F in an interstitial position (F_{i}) in m-hafnia (charge -1, atom: Hf with 7 O at 2.05 to 2.29 Å and 1 F at 2.14 Å, 2.1 Å from the defect) was studied in r²SCAN, where its ground-state Bader charge of Hf equals 2.67 e and its defect-induced change in the Bader charge on hafnium equals 0.02 e.